Computed values

5-cation-layer CeO₂(111) slab (fluorite, Fm-3m) in vacuum, 5 HF adsorbed on each surface per 51 Å² cell by r2SCAN+rVV10 (remark: not checked against measurements) -> layer-averaged bond length for cation layer 1 (layer 1 outermost, both faces averaged) 2.314 angstrom, layer-averaged bond length for cation layer 2 (layer 1 outermost, both faces averaged) 2.349 angstrom, layer-averaged bond length for cation layer 3 (layer 1 outermost, both faces averaged) 2.350 angstrom
sinoite (Si₂N₂O), F dopant on an O site (FO), μ_tot(q = 0) = 1 μB, μ_tot(q = -1) = 0 μB, q = -1 in a metastable atomic configuration by DFT-HSE06 (remark: one charge is never the lowest (negative U)) -> ΔQ (0/-1) 2.59 amu^½ Å, maximum ionic displacement between the 0 and -1 charge states 0.41 angstrom
Ga₂O₃ in the amorphous state, Ga atom (bonded to 4 O; 3.58 Å from the defect) at an O vacancy (charge +2; the missing O was bonded to 2 Ga; nearest metals Ga at 2.5 Å, Ga at 2.9 Å, Ga at 3.2 Å, Ga at 3.4 Å and Ga at 3.6 Å) by HSE06 on r2SCAN geometries (remark: such values missed their lab check; a learned potential made the glass; includes a lasting rearrangement of the glass) -> nuclear quadrupole coupling constant C_Q of ⁷¹Ga -17.6 MHz
(101̄0) face of AlN whose topmost Al atoms each carry one NH₂ and whose topmost N atoms each carry one H, band of the symmetric N-H stretch of weakly hydrogen-bonded NH2 bonded to Al (6 modes per cell), cell covering 0.9 square nanometres by r2SCAN+rVV10 (remark: not checked against measurements) -> IR intensity per cell with the field normal to the surface 1.5 km/mol
amorphous In-Ga-Zn-O (In:Ga:Zn = 2:1:1), O atom (bonded to 2 In and 1 Zn; 3.06 Å from the defect) at an O vacancy with one H 3.4 Å away (charge -1; as H on metal; the missing O was bonded to 3 In and 1 Zn; the metals nearest to the vacant site are Ga at 1.6 Å, In at 1.7 Å, In at 2.4 Å, Zn at 3.0 Å and In at 3.6 Å) by DFT-r2SCAN (remark: such values missed their lab check; a learned potential made the glass; metals trap two of the electrons, and in HSE06 such forms are almost never as stable as charge +1) -> ¹⁷O quadrupole coupling constant (C_Q) 4.16 MHz, quadrupole asymmetry parameter η 0.52
transition state of the gas-phase ligand exchange Ir(Me-amd)(CO)2 + SiH3N(CH3)2 → Ir(N(CH3)2)(CO)2 + SiH3N(C(CH3)(NCH3))(CH3), singlet path, step 2 of 2; Me-amd: N,N'-dimethylacetamidinate by ωB97X-D3(BJ) -> abs(ν_imag) 56 cm-1, total Hirshfeld charge of the reactant 1 fragment 0.13 e
elementary step Hf(NH₂)F₃* → Hf(NH)F₃* + H* at the Hf/N-terminated (100) surface of HfN by optB88-vdW//rev-vdW-DF2 (remark: the same calculation in rev-vdW-DF2 missed its lab check; the barrier may be too low, as DFT didn't follow the whole path) -> forward activation barrier from the adsorbed reactant 1.00 eV
amorphous In-Ga-Zn oxide (In:Ga:Zn = 2:1:2), O atom (bonded to 2 In and 1 Zn; 3.13 Å from the defect) at an O vacancy (charge 0; the missing O was bonded to 2 In and 2 Ga; nearest metals In at 1.9 Å, Ga at 2.1 Å, Ga at 2.2 Å, In at 2.4 Å and Zn at 2.9 Å) by DFT-r2SCAN (remark: not checked against measurements; a learned potential made the glass; it may ionize in a larger cell; with the core hole its sign may differ) -> initial-state O 1s core-level binding energy shift relative to the O average in the defect-free film -0.23 eV, initial-state oxygen 1s core-electron binding energy minus that of the same atom without the defect -0.01 eV
IrO₂ (P4₂/mnm, No. 136), Ca diffusing by the vacancy mechanism, occupying the Ir lattice site, associated with a missing Ir atom by RPBE on r2SCAN geometries (remark: the same calculation in r2SCAN missed its lab check; a structure wasn't relaxed in its final electronic state) -> diffusion activation energy at constant vacancy concentration 4.15 eV
the aqueous cleavage of the Zr-O bond of Zr(OH)3-OZr(OH)3 (a cluster model of ZrO2) by acid hydrolysis with H3O⁺, 3 further explicit waters, etchant at 1 mol/L, hydrolysis by ωB97M-V/C-PCM//B3LYP-D4 (remark: this method missed its lab check; the metal has fewer neighbors than in many solids, so may react far more easily than its film; the metal may hold too few waters; ωB97M-V's barriers on metals are below measured ones; forms with a further bridge, which can be much lower, were left out) -> ΔG‡ at 25 °C (maximum rise in G from the reactants or any prior minimum) 58.9 kJ mol⁻¹, lg(k/s⁻¹) per bond from Eyring theory at 25 °C and c(etchant) = 1 mol/L 2.5
clean C54-TiSi₂(001), surface Si atom (bonded to 3 Ti, and to O of the adsorbate; 0.1 Å above the adsorbate-free surface's top heavy atom) beside reacted SO2 (split into 2 × O (on Si and Ti) and S (on Si and Ti)), adsorbed at a surface density of 0.64 × 10¹⁴ per cm² by r2SCAN+rVV10 (remark: the thin slab distorts; the surface is metastable, as it has a lower form; other products may be lower) -> distance from Si to its nearest bonded Ti neighbour 2.64 angstrom, maximum bond distance r_max(Si–Ti) 3.01 angstrom, Si–O bond length to the adsorbate 1.69 angstrom
magnesium-doped germanium (Fd-3m) with a substitutional dopant concentration of 6.8×10²⁰ cm⁻³ (1.56 at.%), non-SOC calculation, ordered array of neutral impurities, host at its undoped r2SCAN lattice constants, conduction band edge defined at L by DFT-r2SCAN (remark: not checked against measurements) -> energy of the Γ valley above the CBM (undoped) -0.062 eV, doping-induced shift of the Γ valley relative to the conduction band edge 0.011 eV, energy separation of the Δ valley at 0.81 ΓX from the conduction band edge in the undoped material 0.346 eV, doping-induced change in the Δ-valley energy (k = 0.81 ΓX) relative to the conduction band edge -0.012 eV
alpha-Al₂O₃, complex formed by a C dopant on an O site and a La dopant on an Al site (CO–LaAl), charge +1, spin 1/2, about C1 symmetry, nucleus: Al with 5 O at 1.83 to 1.98 Å and 1 C at 2.26 Å, 2.26 Å from the atom with the most spin by DFT-HSE06 (remark: this charge is never the stable one) -> ²⁷Al nuclear quadrupole coupling constant (NQCC) -2.94 MHz, η 0.60, Voronoi spin population of the atom 0.059 electrons, site-projected net spin of s character (PAW sphere) 0.008 electrons, local p-channel spin population (PAW-sphere projection) 0.016 electrons, d-orbital spin population in the atom's PAW sphere 0.008 electrons
trigonal YOF, Fe dopant on an Y site (FeY) by r2SCAN with HSE06 band edges (remark: such peaks were too low in GaN; this method missed its lab check on levels) -> peak emission energy Eem for hole capture at charge -1 (if radiative) 2.75 eV
F/Si(100)-(2×1) (two F per dimer, one on each atom), one impact of a neutral 50 eV Ar atom, 0° incidence, line of flight 1.28 Å from F located 1.5 Å above the top and 1.26 Å from Si located at the top, surface temperature 0 K, depths relative to the host's highest atom, below positive by r2SCAN molecular dynamics (remark: one trajectory, not a mean) -> E_kin of the projectile at 0.8 fs 50.02 eV, E_kin of the projectile at 5 fs 49.92 eV, E_kin of the projectile at 9.2 fs 48.90 eV, E_kin of the projectile at 13.5 fs 44.35 eV, E_kin of the projectile at 18.1 fs 38.71 eV, E_kin of the projectile at 22.9 fs 36.64 eV
the aqueous equilibrium [Ru(C6H5N3)(H2O)5]³⁺ + C6H5N3 ⇌ [Ru(C6H5N3)2(H2O)4]³⁺ + H2O, ligand, in any protonation state: benzotriazole by ωB97M-V/C-PCM//B3LYP-D4 with no outer waters (remark: the same calculation in ωB97M-V/SMD missed its lab check) -> log₁₀ K_bind (25 °C) 8.9